compound	symmetry	case	functional	remark	result
tetragonal BaTiO3(001) thin film (space group P4mm) with iridium (001) top and bottom electrodes shorted together	-	16 cation planes thick, ending in TiO2 below and BaO above, fcc Ir strained to fit the film, abrupt single-domain model, polarized away from the top interface, planes counted from the interface that the polarization points away from	r²SCAN+rVV10	not checked against measurements	mean QTAIM charge of the cations in cation plane 7 1.56 e; mean QTAIM charge of the cations in cation plane 8 2.29 e; mean QTAIM charge of the cations in cation plane 9 1.56 e; mean QTAIM charge of the cations in cation plane 10 2.29 e; mean QTAIM charge of the cations in cation plane 11 1.56 e; mean QTAIM charge of the cations in cation plane 12 2.29 e
BO* → B* + O* on Mo(111)	-	-	optB88-vdW//rev-vdW-DF2	not checked against measurements	ΔE_rxn (species adsorbed separately) 0.36 eV
vacancy-compensated Sr-doped Pca2₁ ZrO2, Sr on 3.12% of cation sites and vacancies on 1.56% of O sites	-	(111) film at +3% biaxial strain, one quasi-random Zr31SrO63 cell, uniform polarization reversal with oxygen crossing the cation planes, through Pbcm	LDA	the same calculation in r2SCAN+rVV10 missed its lab check; real films switch at far lower fields	theoretical intrinsic coercivity from the steepest slope of the polarization-reversal path, forward 16.5 MV/cm; ideal coercive field from the steepest point of the switching energy profile, backward 16.1 MV/cm
amorphous HfO2 with 6.7 OH per nm²	-	tetrakis(dimethylamido)zirconium adsorbed, 1.19 nm² cell	ωB97M-V//r²SCAN+rVV10	not checked against measurements; one patch of a glass that a learned potential made	molecular ΔE_ads (negative for binding) -1.01 eV
P substituting for W in amorphous WN	-	mean over sites	PBEsol on r²SCAN geometries	not checked against measurements; a learned potential made the glass; some hops don't start from their lowest state; sites were chosen for an easy hop of the host's atom	jump barrier into an adjacent tungsten vacancy 0.72 eV
gaseous tetrakis(diethylamido)titanium (Ti(NEt2)4)	-	C atom (bonded to 3 H and C; one of 8 alike), isolated molecule	RPBE ΔSCF on r²SCAN+rVV10 geometries	-	C 1s core-electron binding energy (CEBE) relative to vacuum after calibration to a single measured line 289.89 eV; C 1s chemical shift referenced to the carbon atom bonded to 4 H in the free CH4 molecule -0.95 eV
H-terminated Si(001)-(2×1) under +1.5% in-plane strain	-	reaction H* + H* → H2(g) (recombinative desorption; both atoms leave one Si atom) with both atoms from the first of two neighbouring top atoms that aren't dimerised (SiH-H and SiH-H), 2.44 nm² cell	rev-vdW-DF2//r²SCAN+rVV10	r2SCAN+rVV10 missed its lab check on barriers; includes a rearrangement after desorption	overall energy barrier including desorption (largest rise from any state to a later one) 1.86 eV
dissociation of adsorbed SiH3OCH(CH3)2 into adsorbed CH3CH(CH3)O and SiH3 on Si-terminated C49 TiSi2(021) (lattice parameters a < c < b)	-	-	rev-vdW-DF2	DFT didn't follow the whole path	TS O···Si distance (bond cleavage) 1.80 Å; rigid-slab imaginary frequency at the first-order saddle point, given as a positive number 230 cm^-1; q_Bader(ads) at the TS -0.40 e; ZPE correction to Ea,fwd -0.08 eV
Pb atom dissolved interstitially in amorphous InGaZnO4	-	charge +4, Fermi level at mid-gap, mean over cells' lowest sites	r²SCAN	not checked against measurements; a learned potential made the glass	solution energy relative to bulk Pb -0.29 eV; solution energy (atomic Pb reference) -3.10 eV
InGaZnO4	P2/m	Va_In defect, Ga and Zn ordered in rows, charge -1, spin 1, on the In site with 6 O at a mean 2.19 Å, about C2h symmetry, nucleus: O with 1 Zn at 2.02 Å and 2 In at 2.23 Å, with the most spin, mean of 2 alike	DD-PBE0 on HSE06 geometries	this charge is never the stable one	isotropic part of the ¹⁷O hyperfine tensor -25.3 MHz; axial component of the ¹⁷O hyperfine tensor, (A∥ − A_iso)/2 -66.6 MHz; nuclear quadrupole coupling constant of ¹⁷O -14.6 MHz; Voronoi spin population of the atom 0.927 electrons
a-In-Ga-O (cation ratio In:Ga = 1:1)	-	Ga atom (bonded to 5 O at 1.86 to 2.05 Å), defect-free, quenched sample 3	HSE06 on r²SCAN geometries	such values missed their lab check; a learned potential made the glass	⁷¹Ga quadrupole coupling C_Q (eQV_zz/h) -19.0 MHz
adsorbate-free Ir(111)	-	C atom (bonded to N and 2 C, and to Ir of the surface; one of 2 alike) of intact adsorbed benzotriazole, coverage 0.98 per nm²	r²SCAN on r²SCAN+rVV10 geometries	-	ground-state QTAIM charge of C 0.32 e; q_Bader(C) with the core hole (hole charge included) -0.80 e; screening electrons gained by the adsorbate with the core hole (Bader count, which overstates charge transfer) 0.92; peak-to-peak variation of the initial-state carbon 1s shift among like atoms 0.22 eV
wurtzite Al0.67Sc0.33N alloyed with Y at 16.7% of the cation sites	-	(0001) film at -1% biaxial strain, one quasi-random Al24Sc16Y8N48 cell, single domain	PBEsol	the same calculation in r2SCAN+rVV10 missed its lab check	d33,f along the film normal 17.67 pm/V
precursor complex in the gas-phase ligand metathesis of Si(OCH3)4 with Al(CH3)3 giving Si(CH3)(OCH3)3 and Al(CH3O)(CH3)2	-	singlet	ωB97X-D3(BJ)	-	silicon–oxygen distance for the bond that the reaction cleaves 1.68 Å; Si-O Mayer bond order (bond broken by the reaction) 0.97; aluminum–carbon distance for the bond that the reaction cleaves 1.97 Å; Al-C Mayer bond order (bond broken by the reaction) 1.04; Si–C distance (bond formed in the reaction) 3.63 Å; Mayer bond order (MBO) of the Si–C bond created during the reaction 0.00
short-circuited W(110)/Pca2_1-Hf0.5Zr0.5O2(001)/W(110) heterostructure	-	8 cation planes thick, ordered alloy, bcc W strained to fit the film, abrupt single-domain model, polarization counted from cubic fluorite	r²SCAN+rVV10	this method missed its lab check; includes any change in the interface's bonding	Φn(P away from electrode) − Φn(P toward electrode) -0.27 eV; ferroelectric modulation of the electron barrier height after scaling to a thick film (polarisation away from minus towards the electrode) -0.25 eV; effective interfacial screening length -0.020 Å
adsorbed NH2 on the Al-terminated (001) surface of θ-CuAl2	-	1.46 nm² cell	optB88-vdW//rev-vdW-DF2	not checked against measurements; the surface itself rearranges; at best metastable in rev-vdW-DF2; may be far too high, as forms that rebuild the surface were set aside	mean formation energy per adsorbate at 14.4 per nm², against NH3(g) and H2(g) -0.72 eV